| compound | symmetry | system | method | remark | lowest Γ-point phonon frequency excluding acoustic modes (imaginary reported as negative) [1/cm] |
|---|---|---|---|---|---|
| Ta3Co7MoAl | P3m1, #156 | - | EAM (force field) | - | 33.43 |
| Ba3CaCo2O8 | P-3m1, #164 | - | MACE-MPA-0 (machine-learned potential) | not the ground state | -98.59 |
| Ca3Ni8In | R3m, #160 | - | PET-OMat-S (machine-learned potential) | - | 85.94 |
| MgMnTeO6 | P312 | - | PET-OMat-S (machine-learned potential) | not the ground state | 182.1 |
| HfMo7 | P4/mmm, #123 | - | MACE-MPA-0 (machine-learned potential) | - | 128.9 |
| MgAg2Sn | P4/mmm, #123 | - | LDA | - | 84.45 |
| C2H5N7O4 | P21/c, #14 | at 1 GPa | r²SCAN+D3(BJ) | - | 49.05 |
| GeSc2HfO6 | P-6m2, #187 | - | SevenNet-l3i5 (machine-learned potential) | - | -137.3 |
| Ag5Al4 | P63/mcm, #193 | - | PET-MAD-S 1.6 (machine-learned potential) | - | -60.68 |
| Fe2OsB3 | R32, #155 | - | PBEsol | - | 263.3 |
| Pd2InTe | P-6m2 | - | HSE06 | - | 96.20 |
| Hg5CdS3Se3 | P3m1, #156 | - | Stillinger-Weber (force field) | - | 25.18 |
| RuSiO4 | Cmmm, #65 | - | PET-OMAD-S (machine-learned potential) | - | 86.17 |
| MgSn4S5 | I4/m, #87 | - | PBEsol | - | -33.54 |
| Zr3Se2 | I4/mmm | - | HSE06+D3(BJ) | - | 94.99 |
| Sn6Se5 | C2/m | - | MACE-MPA-0 (machine-learned potential) | - | 27.61 |